{"compound": "W2Ta", "space_group": "I4/mmm", "method": "rSCAN", "density of states within about 0.2 eV of the Fermi energy [states/eV per atom]": 0.369, "mean Fermi velocity ⟨vF⟩ [10⁵ m/s]": 8.120}
{"compound": "WMoGeSi3", "space_group": "Amm2", "system": "+3% uniaxial strain along [100]", "method": "DFT-r2SCAN", "remark": "doubtful", "density of states within about 0.2 eV of the Fermi energy [states/eV per atom]": 0.082}
{"compound": "WS2", "system": "sheet, +2% uniaxial strain in its plane, at right angles to a shortest lattice vector", "method": "PW91", "remark": "without LO-TO splitting", "top zone-centre optical mode [cm-1]": 420}
{"compound": "Rb2GeSe3", "space_group": "C2/m", "system": "uniaxial strain ∥ [001]: -2.4%, transverse dimensions constant", "method": "DFT (LDA)", "hole eff. mass (directional harmonic avg.) [mₑ]": 1.307}
{"compound": "Cu2InGaO4", "space_group": "P-3m1", "system": "uniaxially strained by +1.5% along [0001]", "method": "HSE06+D3(BJ)", "calculated minimum direct energy gap [eV]": 2.908}
{"compound": "ZrSnSe4", "space_group": "P-4m2", "method": "DFT-PBEsol", "density of states within about 0.2 eV of the Fermi energy [states/eV per atom]": 0.208}
{"compound": "Eu2NiSi12", "space_group": "P4/nbm", "method": "PBE+U", "net magnetization [Bohr magnetons per atom]": 0.94}
{"compound": "Si8CGe7", "space_group": "C2", "method": "GLLB-SC", "hole eff. mass (directional harmonic avg.) [mₑ]": 0.236}